DFT results

Task: estimate the DFT-r2SCAN result for Si2C3 (I-4m2, #119) (under 10 GPa).
Answer: V/N 9.1 Å³ per atom

Task: estimate the DFT-r2SCAN result for Ag3CuIn2 (Pm, #6) (remark: without LO-TO splitting).
Answer: top zone-centre optical mode 173 cm^-1